- Fe₄CuAl₈ (space group I4/mmm, No. 139): r2SCAN largest atom-resolved magnetic moment 1.02 Bohr magnetons, J_s 0.00 T, magnitude of the spin polarisation P at the Fermi energy 0.0 %, magnetic energy difference ΔE = E_other − E_FM (lowest-energy other order) -21 meV per magnetic atom
- Co₃Si (space group Fm-3m, No. 225): r2SCAN largest atom-resolved magnetic moment 1.81 Bohr magnetons, J_s 1.18 T, magnitude of the spin polarisation P at the Fermi energy 53 %, magnetic energy difference ΔE = E_other − E_FM (lowest-energy other order) 131 meV per magnetic atom
- Fe2SbSe4Cl (space group C2/c): r2SCAN+rVV10 largest atom-resolved magnetic moment 3.26 Bohr magnetons, J_s 0.00 T
- perovskite LiEuH₃: HSE06 largest atom-resolved magnetic moment 6.82 Bohr magnetons, J_s 1.54 T, magnetic energy difference ΔE = E_other − E_FM (lowest-energy other order) 7 meV per magnetic atom
- BaYFeO₄ (space group Pnma, No. 62): r2SCAN+U (remark: the magnetic order is undecided) largest atom-resolved magnetic moment 3.89 Bohr magnetons, J_s 0.00 T, magnetic energy difference ΔE = E_other − E_FM (lowest-energy other order) -159 meV per magnetic atom
- MnIr2 (space group Pnma): PBE largest atom-resolved magnetic moment 2.39 Bohr magnetons, J_s 0.00 T, magnitude of the spin polarisation P at the Fermi energy 0.0 %, magnetic energy difference ΔE = E_other − E_FM (lowest-energy other order) -141 meV per magnetic atom
- TiFeCoGe (space group R-3m, No. 166): r2SCAN largest atom-resolved magnetic moment 1.37 Bohr magnetons, J_s 0.00 T, magnitude of the spin polarisation P at the Fermi energy 0.0 %, magnetic energy difference ΔE = E_other − E_FM (lowest-energy other order) -24 meV per magnetic atom
- TiIrH (space group P4/mmm): r2SCAN largest atom-resolved magnetic moment 0.37 Bohr magnetons, J_s 0.00 T, magnitude of the spin polarisation P at the Fermi energy 0.0 %, magnetic energy difference ΔE = E_other − E_FM (lowest-energy other order) -10 meV per magnetic atom
- Li2SrRu2O7 (space group I4/mmm): r2SCAN largest atom-resolved magnetic moment 1.28 Bohr magnetons, J_s 0.00 T, magnetic energy difference ΔE = E_other − E_FM (lowest-energy other order) -190 meV per magnetic atom
- KF3 (space group Im-3): PBE largest atom-resolved magnetic moment 0.62 Bohr magnetons, J_s 0.26 T, magnitude of the spin polarisation P at the Fermi energy 100 %, magnetic energy difference ΔE = E_other − E_FM (lowest-energy other order) 0.0 meV per magnetic atom
- MnFe3N (space group Pm-3m): r2SCAN largest atom-resolved magnetic moment 3.74 Bohr magnetons, J_s 2.41 T, magnitude of the spin polarisation P at the Fermi energy 69 %, magnetic energy difference ΔE = E_other − E_FM (lowest-energy other order) 49 meV per magnetic atom
- Na₅Ir₃O₁₂ (space group P-6, No. 174): r2SCAN (remark: the magnetic order is undecided) largest atom-resolved magnetic moment 0.23 Bohr magnetons, J_s 0.09 T, magnitude of the spin polarisation P at the Fermi energy 100 %, magnetic energy difference ΔE = E_other − E_FM (lowest-energy other order) 1 meV per magnetic atom